DFT results

Q: What does r2SCAN give for the (210) NaCoPtO₄ surface in P4₁22 (no spin) (remark: may be polar)?
A: The surface energy is 1.58 J/m2.